First-principles data

| compound | symmetry | system | observed | theory | remark | result |
|---|---|---|---|---|---|---|
| ZrTiO4 | C2/m | -0.5% biaxial strain in the (001) plane | unstrained ZrTiO4 (orthorhombic, Pbcn): density 5.15 g/cm³ (theoretical density from unit cell) | PBE | - | a 10.93 Å; unit-cell parameter b 3.898 Å; unit-cell edge length c 7.853 Å; ρ 4.308 g/cm^3; mean nearest-neighbor separation 1.980 Å; shortest Ti–neighbor distance in the first coordination shell 1.943 Å |
| N4 Ti1 Zr3 | R-3m, rhombohedral | -3% biaxial strain in the (0001) plane | - | PBEsol | - | a 3.070 Å; unit-cell edge length c 31.73 Å; ρ 7.263 g/cm^3; mean nearest-neighbor separation 2.196 Å; shortest Zr–neighbor distance in the first coordination shell 2.236 Å; longest Zr–neighbour distance in the first coordination sphere 2.245 Å |
| vanadium aluminum carbide MAX phase | P6<sub>3</sub>/mmc, hexagonal | - | a = 2.91, c = 13.1 Å (MAX phase, single crystal), density 4.8 g/cm³ (211 MAX phase) | r2SCAN | - | a 2.887 Å; unit-cell edge length c 13.12 Å; ρ 4.941 g/cm^3; mean nearest-neighbor separation 2.190 Å; shortest Al–neighbor distance in the first coordination shell 2.723 Å; longest Al–neighbour distance in the first coordination sphere 2.887 Å |
| Fe4 Mn1 V1 | P-6m2, hexagonal | +1.5% biaxial strain in the (0001) plane | - | PBEsol | doubtful | a 4.666 Å; unit-cell edge length c 7.398 Å; ρ 7.838 g/cm^3; mean nearest-neighbor separation 2.394 Å; shortest V–neighbor distance in the first coordination shell 2.646 Å; longest V–neighbour distance in the first coordination sphere 2.838 Å |